Simulation summary

| Formula | Space group | Method | Result |
|---|---|---|---|
| rhombohedral Hf3Zr3TaN8 | R-3m, #166 | r2SCAN | unscreened Drude plasma energy 4.98 eV; energy of the lowest plasmon mode 2.52 eV; above-plasmon transparency window width 0.21 eV; plasmonic figure of merit −ε′/ε″ at 633 nm 2.8; percentage of solar radiation absorbed by an opaque slab 31 %; luminous transmittance T_lum for a 10 nm thin film 79 % |
| orthorhombic Zr4RuCu | Cmmm, #65 | r2SCAN | unscreened Drude plasma energy 3.76 eV; minimum Drude plasma frequency over polarization directions 3.43 eV; energy of the lowest plasmon mode 16.82 eV; plasmonic figure of merit −ε′/ε″ at 633 nm 0.06; percentage of solar radiation absorbed by an opaque slab 38 %; luminous transmittance T_lum for a 10 nm thin film 18 % |